First-principles data

With CCSD(T)//PBE0-D3(BJ), we obtain for the gas-phase reaction SiH2Me2 → SiMe2 + H2 (remark: the same calculation in ωB97M-V missed its lab check) an activation enthalpy at 298 K (one step) of 276.2 kJ/mol. Calculations on the gas-phase ligand exchange Ga(CH3)3 + Si2H6 → GaH(CH3)2 + CH3SiH2SiH3 with ωB97M-V//ωB97X-D3(BJ) (remark: not checked against measurements) yield an activation enthalpy at 298 K (from separated reactants, singlet path) of 110.2 kJ/mol. Calculations on the gas-phase reaction HfCpCl3 + SiH(NH2)3 → HfHCpCl2 + SiCl(NH2)3 (second reactant: a molecular model of a hydride on nitride; surface modeled: silicon nitride) with PBE0-D3(BJ)//ωB97X-D3(BJ) (remark: not checked against measurements; the saddle lies below the separated products; another of the model's groups binds in the highest saddle, which may lie too low) yield an activation enthalpy at 298 K (from separated reactants, singlet path) of 7.0 kJ/mol. Calculations on the gas-phase reaction P(NHtBu)3 → P(NH2)(NHtBu)2 + Me2C=CH2 with ωB97M-V//PBE0-D3(BJ) (remark: not checked against measurements) yield an activation enthalpy at 298 K (one step) of 283.6 kJ/mol, a Gibbs energy of activation at 298 K and 1 bar (one step) of 282 kJ/mol, a Gibbs energy of activation at 500 K and 1 bar (one step) of 281 kJ/mol and a Gibbs energy of activation at 700 K and 1 bar (one step) of 280 kJ/mol. With ωB97M(2)//PBE0-D3(BJ), we obtain for the gas-phase reaction Mo(O)HCl2 → MoOCl + HCl (remark: not checked against measurements; the saddle lies below the separated products; the products need a change of spin) an activation enthalpy at 298 K (one step) of 216.0 kJ/mol. Calculations on the gas-phase reaction InMe3 + NH3 → InMe2(NH2) + CH4 with r2SCAN-D4//PBE0-D3(BJ) (remark: not checked against measurements; the barrier from the reactants' complex may be much higher) yield an activation enthalpy at 298 K (one step, from separated reactants) of 49.6 kJ/mol. With r2SCAN-D4//PBE0-D3(BJ), we obtain for the gas-phase reaction Nb((CH3)3CN)(N(CH3)2)3 → NbH((CH3)3CN)(N(CH3)2)2 + CH3NCH2 (remark: the same calculation in ωB97M-V missed its lab check on main-group barriers; the saddle lies below the separated products) an activation enthalpy at 298 K (one step) of 172.8 kJ/mol. With ωB97M-V//PBE0-D3(BJ), we obtain for the gas-phase reaction Ru(EtCp)Me(CO)2 + H2 → Ru(EtCp)H(CO)2 + CH4 (remark: not checked against measurements; oxidative addition wasn't searched) an activation enthalpy at 298 K (one step, from separated reactants) of 207.9 kJ/mol, a Gibbs energy of activation at 298 K and 1 bar (one step, from separated reactants) of 237 kJ/mol, a Gibbs energy of activation at 500 K and 1 bar (one step, from separated reactants) of 260 kJ/mol and a Gibbs energy of activation at 700 K and 1 bar (one step, from separated reactants) of 283 kJ/mol. Calculations on the gas-phase abstraction Ta((CH3)3CN)(N(CH3)2)3 + H → Ta((CH3)3CN)(CH3NCH2)(N(CH3)2)2 + H2 with ωB97M-V//ωB97X-D3(BJ) (remark: this method missed its lab check on activation energies) yield an activation enthalpy at 298 K (from separated reactants, doublet path) of 15.5 kJ/mol. With ωB97M-V//ωB97X-D3(BJ), we obtain for the gas-phase oxidative addition Rh(acac)(CO) + N2H4 → Rh(acac)(NH2)2(CO) (acac: acetylacetonate) (remark: this method missed its lab check on activation energies; spin-contaminated) an activation enthalpy at 298 K (from separated reactants, singlet path) of 49.8 kJ/mol. With PBE0-D3(BJ), we obtain for the gas-phase reaction Mo(OMe)4 → MoH(OMe)3 + HCHO (remark: not checked against measurements; the saddle lies below the separated products; a ground state's spin is unsure; the products need a change of spin) an activation enthalpy at 298 K (one step) of 80.2 kJ/mol and an activation entropy at 298 K and 1 bar (one step) of -29 J/(mol K). Calculations on the gas-phase reaction Si2H6 → SiH(SiH3) + H2 with CCSD(T)//PBE0-D3(BJ) (remark: the same calculation in ωB97M-V missed its lab check; the saddle lies below the separated products) yield an activation enthalpy at 298 K (one step) of 215.9 kJ/mol. With CCSD(T)//PBE0-D3(BJ), we obtain for the gas-phase reaction Al(OiPr)3 + NH3 → Al(NH2)(OiPr)2 + iPrOH (remark: not checked against measurements; the saddle lies below the separated products; the reactants first form a complex; the barrier from the reactants' complex may be much higher) an activation enthalpy at 298 K (one step, from separated reactants) of -30.6 kJ/mol. Calculations on the gas-phase reaction cyclo[CH2CH2CH2CH2CH2CH2CHCH] → cyclo[CH2CH2CH2CH2CHCHCHCH] + H2 with RPBE//PBE0-D3(BJ) (remark: the same calculation in ωB97M-V missed its lab check on main-group barriers) yield an activation enthalpy at 298 K (one step) of 230.4 kJ/mol. With PBE0-D3(BJ), we obtain for the gas-phase reaction Ta(OtBu)5 + NH3 → Ta(NH2)(OtBu)4 + tBuOH (remark: not checked against measurements; the saddle lies below the separated products; the barrier from the reactants' complex may be much higher) an activation enthalpy at 298 K (one step, from separated reactants) of 10.9 kJ/mol and an activation entropy at 298 K and 1 bar (one step, from separated reactants) of -171 J/(mol K). With CCSD(T)//ωB97M-V, we obtain for the gas-phase reaction AlH2I → AlH + HI (remark: the same calculation in ωB97M-V missed its lab check on main-group barriers; the saddle lies below the separated products) an activation enthalpy at 298 K (one step) of 252.2 kJ/mol.